1. iridium nickel silicide IrNi₃Si₄ (R3, rhombohedral), neutral Si vacancy defect (next to 2 Ir, 5 Ni and 6 Si), 32-atom cell, from the pure elements: r²SCAN E_f -0.42 eV
2. Hf2SnS3Se3 (P3m1), neutral Se-on-S antisite (site 1 of 3), 63-atom cell, from the pure elements: LDA (remark: doubtful: it includes the strain energy of another functional's geometry) E_f 0.50 eV
3. intermetallic Y₆In₅Ga (C2/m, monoclinic), neutral Y vacancy defect (next to 2 Ga, 6 In and 6 Y), 36-atom cell, from the pure elements: PBEsol E_f 1.69 eV
4. YScPd2 (Fm-3m), neutral Sc vacancy, 32-atom cell, from the pure elements: OFR2 (remark: doubtful: it includes the strain energy of another functional's geometry) E_f 1.65 eV
5. BaYF5 (P4/mmm), neutral Ba vacancy, 28-atom cell, from the pure elements: MACE-MPA-0+D3(BJ) (machine-learned potential) E_f 12.68 eV
6. intermetallic WNi₃ (I4/mmm, tetragonal), neutral W vacancy defect, 36-atom cell, W-rich: HSE06 (remark: doubtful: it includes the strain energy of another functional's geometry) E_f 0.97 eV
7. LaRu2SiAs (I4mm), neutral Si vacancy, 25-atom cell, from the pure elements: PBEsol E_f 4.52 eV
8. Fe6Al2B (P-62m), neutral Fe-on-Al antisite, 27-atom cell, from the pure elements: vdW-DF2 (remark: doubtful: it includes the strain energy of another functional's geometry) E_f 1.21 eV
9. Na2PdH4 (I4/mmm), neutral Na vacancy, 28-atom cell, from the pure elements: LDA (remark: doubtful: it includes the strain energy of another functional's geometry) E_f 3.98 eV
10. NaAg2PS4 (I-42m), neutral Ag-on-P antisite, 32-atom cell, from the pure elements: r2SCAN+D3(BJ)-ATM (remark: doubtful: it includes the strain energy of another functional's geometry) E_f 4.68 eV
11. intermetallic Ni₂In₂Bi (P3m1, trigonal), neutral Ni-on-Bi antisite, 30-atom cell, from the pure elements: PBEsol E_f -0.11 eV
12. copper manganese gallium selenide Cu₂MnGaSe₄ (I4̄2m, tetragonal), neutral Cu-on-Mn antisite, 32-atom cell, from the pure elements: MACE-MPA-0 (machine-learned potential) E_f 0.68 eV
13. intermetallic TaFeCo₄ (F4̄3m, cubic), neutral Ta vacancy defect, 24-atom cell, from the pure elements: PBEsol E_f 4.39 eV
14. intermetallic SrInBi₂ (P4/mmm, tetragonal), neutral Sr-on-In antisite, 32-atom cell, from the pure elements: r²SCAN (remark: doubtful) E_f -1.38 eV
15. Ti₂PBi (P6₃/mmc, hexagonal), neutral P-on-Bi antisite, 32-atom cell, from the pure elements: LDA (remark: doubtful: it includes the strain energy of another functional's geometry) E_f -0.51 eV
16. intermetallic V₂CrCo (P4/mmm, tetragonal), neutral Cr vacancy defect, 32-atom cell, from the pure elements: r2SCAN+rVV10 (remark: doubtful) E_f 2.30 eV
17. SrCo2N2 (I4/mcm), neutral B interstitial, 30-atom cell, from the pure elements: HSE06 (remark: doubtful: it includes the strain energy of another functional's geometry) E_f 0.88 eV
18. Cu2Ge (P4/nmm), neutral Cu-on-Ge antisite, 24-atom cell, Cu-rich: HSE06 (remark: doubtful: it includes the strain energy of another functional's geometry) E_f 0.72 eV
19. Ge₄Si (Cm, monoclinic), neutral Ge vacancy defect (site 5 of 8), 50-atom cell, Ge-rich: r²SCAN E_f 3.28 eV
20. cobalt germanide Co₅Ge (Cmmm, orthorhombic), neutral Co vacancy defect (site 3 of 3), 36-atom cell, Co-rich: r2SCAN+rVV10 (remark: doubtful: it includes the strain energy of another functional's geometry) E_f 1.50 eV
21. MoTi₂C₂Si (P6₃mc, hexagonal), neutral Si-on-C antisite (next to 3 Mo and 3 Ti), 48-atom cell, from the pure elements: MS-PBEl (remark: doubtful: it includes the strain energy of another functional's geometry) E_f 3.15 eV
22. intermetallic Au₄Al (I4/m, tetragonal), neutral interstitial H atom, 25-atom cell, Au-rich: PBEsol E_f 0.68 eV
23. intermetallic Be₂Hf (P6/mmm, hexagonal), neutral Hf vacancy defect, 36-atom cell, Hf-rich: PET-MAD-S 1.6 (machine-learned potential) E_f 5.32 eV
24. intermetallic MgZrPd₂ (P4/mmm, tetragonal), neutral Pd-on-Mg antisite, 32-atom cell, from the pure elements: r²SCAN E_f 0.28 eV
25. silver rhodium bromide Ag₂RhBr₆ (P3̄1m, trigonal), neutral Br vacancy defect, 27-atom cell, from the pure elements: OFR2 (remark: doubtful: it includes the strain energy of another functional's geometry) E_f 1.53 eV
26. potassium chromium oxide K₂Cr₂O₇ (C2/c, monoclinic), neutral O vacancy defect (site 4 of 4), 44-atom cell, from the pure elements: r²SCAN (remark: doubtful: the cell isn't fully relaxed) E_f 3.19 eV
27. Ti3Cu2O (P4132), neutral Cu vacancy, 24-atom cell, from the pure elements: PBEsol E_f 2.27 eV
28. Ge3Si2 (C2/c), neutral Ge interstitial, 50-atom cell, Ge-rich: LDA (remark: doubtful: it includes the strain energy of another functional's geometry) E_f 3.13 eV
29. FePtPdNi5 (Pmmm), neutral Pt-on-Pd antisite, 32-atom cell, from the pure elements: PBEsol E_f -0.30 eV
30. intermetallic SrIr₂In₉ (P6/mmm, hexagonal), neutral In vacancy defect (10-fold site), 36-atom cell, from the pure elements: r²SCAN E_f 0.90 eV
31. chromium ruthenium silicide CrRu₅Si₄ (P4/mmm, tetragonal), neutral Ru vacancy defect (site 2 of 3), 40-atom cell, from the pure elements: PBEsol (remark: not the ground state) E_f 2.22 eV
32. intermetallic Ba₂AuCu (Pmc2₁, orthorhombic), neutral Ba vacancy defect (next to 4 Au and 3 Cu), 32-atom cell, from the pure elements: PBEsol E_f 1.86 eV